Simulation summary

SevenNet-0 (machine-learned potential) run on Y2ScGe2 (P4/mbm) finished: ΔE_f = -0.89 eV/atom
DFT (r2SCAN) run on Nb2WS4Se2 (Cm), sheet, 1 layer (remark: doubtful: it includes the strain energy of another functional's geometry) finished: ΔE_f = -1.01 eV/atom
r²SCAN+SOC run on AsCuGeSe (R3m) (remark: doubtful: it includes the strain energy of another functional's geometry) finished: ΔE_f = -0.19 eV/atom
MACE-MPA-0 (machine-learned potential) run on Au3Ca8Pd3Zn2 (Fmm2) finished: ΔE_f = -0.65 eV/atom
hybrid DFT (HSE06) run on Mg8S6SeTe (I-42m) finished: ΔE_f = -1.44 eV/atom
r²SCAN+rVV10 run on AgCuNi2Ti8 (I4/mmm) finished: ΔE_f = -0.18 eV/atom
DFT-PBEsol run on C5Ta4W (C2/m) finished: ΔE_f = -0.52 eV/atom
BEEF-vdW run on BiSb2GaTe6 (Cm), sheet, 1 layer (remark: doubtful: it includes the strain energy of another functional's geometry) finished: ΔE_f = -0.10 eV/atom
PET-OMAD-S+D3(BJ) (machine-learned potential) run on Sb4Sc3BiSe6Te6 (Pm) finished: ΔE_f = -0.67 eV/atom
mBEEF run on AuPd3Sb8 (R-3) (remark: doubtful: it includes the strain energy of another functional's geometry) finished: ΔE_f = -0.39 eV/atom
vdW-DF2 run on Pb6S2SeTe3 (C2/m) (remark: doubtful: it includes the strain energy of another functional's geometry) finished: ΔE_f = -0.52 eV/atom
PET-OMat-S (machine-learned potential) run on Ga2NiRh3 (P4/mmm) finished: ΔE_f = -0.42 eV/atom
RPA@r²SCAN run on H8HfSe4Zr3 (R3m) finished: ΔE_f = -0.85 eV/atom
SevenNet-0+D3(BJ) (machine-learned potential) run on AlAsInSb (R3m) finished: ΔE_f = -0.14 eV/atom
PET-OMAD-S (machine-learned potential) run on In5P3Sb2 (C2) finished: ΔE_f = -0.13 eV/atom
rMS-RPBEl run on TaCrP (P-62m) finished: ΔE_f = -0.62 eV/atom